Simulation summary

We ran rev-vdW-DF2 with spin-orbit coupling on an antiparallel bilayer of SnS2 in AbC AcB stacking (sites lettered from the bottom, anions in capitals, doped by two symmetric gates, carriers at 300 K, atoms held fixed) (remark: not checked against measurements) and found that its fractional carrier population of layer 1 from the bottom at a p-type doping of 3×10¹³ cm⁻² is 0.52, its fractional carrier population of layer 2 from the bottom at a p-type doping of 3×10¹³ cm⁻² is 0.48, its fractional carrier population of layer 1 from the bottom at a p-type doping of 1×10¹³ cm⁻² is 0.55, its fractional carrier population of layer 2 from the bottom at a p-type doping of 1×10¹³ cm⁻² is 0.45, its fractional carrier population of layer 1 from the bottom at a p-type doping of 0.3×10¹³ cm⁻² is 0.57 and its fractional carrier population of layer 2 from the bottom at a p-type doping of 0.3×10¹³ cm⁻² is 0.43.